Computed values

compound  system  functional  remark  result
CH$_3$-functionalized amorphous SiO$_2$ (4.1 Si-CH$_3$ per nm²)  one impact of a neutral 25 eV Xe atom, incident along the normal, on a line that passes 0.98 Å from H 1.2 Å above the top and 1.54 Å from H 1.4 Å above the top, slab at 0 K  RPBE on r2SCAN geometries  not checked against measurements; a longer run might end differently; one trajectory, not a mean; a learned potential made the glass  irreversible energy change: relaxed slab with the Xe and all ejecta at rest, over the untouched slab and the free projectile 1.84 eV
F-modified Si(100) (13.5 F nm⁻² added to the bare p(2×2) buckled-dimer reconstruction)  one impact of a neutral 50 eV Ar atom, incident along the normal, on a line that passes 1.99 Å from F 0.9 Å above the top and 1.23 Å from F 0.2 Å below the top, slab at 0 K  RPBE on r2SCAN geometries  not checked against measurements; a longer run might end differently; one trajectory, not a mean  irreversible energy change: relaxed slab with the Ar and all ejecta at rest, over the untouched slab and the free projectile 4.78 eV
rearranged form of amorphous Si3N4 with F and NH  one impact of a neutral 25 eV Cl atom, incident along the normal, on a line that passes 1.77 Å from H 0.7 Å above the top and 1.30 Å from N at the top, slab at 0 K  r2SCAN meta-GGA  not checked against measurements; a longer run might end differently; one trajectory, not a mean; a learned potential made the glass  irreversible energy change: relaxed slab with the Cl and all ejecta at rest, over the untouched slab and the free projectile -0.82 eV
uncovered (-111) face of HfO$_2$ in the monoclinic phase  one impact of a neutral 25 eV C atom, θ = 0°, aim point 0.1 Å from the topmost Hf atom, impact parameters 1.69 Å to O at the top and 0.10 Å to Hf at 0.9 Å below the top, T = 0 K  PBEsol on r2SCAN geometries  not checked against measurements; one trajectory, not a mean; too near zero to tell its sign  residual energy change ΔE (relaxed slab and departed species at rest minus unperturbed slab and free projectile) 0.10 eV